Simulation summary

formula, symmetry, case, theory, remark, ²⁷Al isotropic hyperfine coupling constant [MHz], ²⁷Al dipolar hyperfine coupling b (A∥ = a_iso + 2b) [MHz]
AlN, -, "defect pair of a Be substitutional on Al and a Zn substitutional on Al, charge +1, spin 3/2, about Cs symmetry, nucleus: Al with 4 N at 1.87 to 1.92 Å, 3.79 Å from the atom with the most spin, mean of 2 alike", r²SCAN on HSE06 geometries, "a lower, rearranged state exists; a state with opposed spins is lower; the ground state is unsure; the isotropic part lacks core polarization", -8.14, 0.28
alpha-Al2O3, R-3c, "Ca on Al's site next to F on O's site, charge +1, spin 1/2, about C1 symmetry, nucleus: Al with 6 O at 1.85 to 1.97 Å, 1.87 Å from the atom with the most spin", PBEsol on HSE06 geometries, the isotropic part lacks core polarization, -9.76, 0.61